An Al atom (bonded to C and 2 Cl, and to Ru of the surface) of intact adsorbed AlMeCl2 on H/Ru(0001) (1 ML, fcc hollow) (0.99 nm⁻² coverage) was studied in PBEsol ΔSCF on r²SCAN+rVV10 geometries (remark: not checked against measurements), where its core-level Al 2p3/2 binding-energy shift (relative to Al bonded to C and 2 Cl in gaseous AlMeCl2, after adding the adsorbate-free surface's work function) equals -3.25 eV.
An O atom (bonded to C and Ti) of intact adsorbed Ti(OMe)4 on hydroxyl-covered monoclinic HfO₂(1̄11) with OH densities of 2.3 nm⁻² (terminal) and 2.3 nm⁻² (bridging) (0.76 nm⁻² coverage) was studied in HSE06 ΔSCF on r²SCAN+rVV10 geometries (remark: its lab check passed, but had no case like this; a bond of the surface opens), where its O 1s binding energy (referenced to the vacuum level of the adsorbate-free surface, calibrated to one measured line) equals 537.49 eV and its oxygen 1s core-electron binding energy shift (ΔCEBE) from the same level in the substrate equals 2.29 eV.
Within optB88-vdW//rev-vdW-DF2, an atom of fluorine bound to the silicon-terminated (101̄2) face of TaSi₂ already covered with 3.9 chlorine atoms per square nanometer (lateral cell area: 1.53 nm²) (remark: the same calculation in rev-vdW-DF2 missed its lab check on clean surfaces) is found to have a binding energy to the surface (negative if bound) of -5.28 eV and an adsorption energy relative to that on the clean surface (positive = destabilized) of -0.19 eV.
An ordered monolayer of the amine C10H6F17N (R-NH2 → RNH2*, R = 1H,1H,2H,2H-perfluorodecyl) on bare WC(0001), ending in W (grafting density 2.73 molecules/nm², 1 per simulation cell) was studied in rev-vdW-DF2, where its number of gauche defects in the tails equals 0 per cell, its mean number of surface anchoring bonds equals 1 per molecule and its length of the bond between the molecule's nitrogen atom and the surface tungsten atom equals 2.34 Å.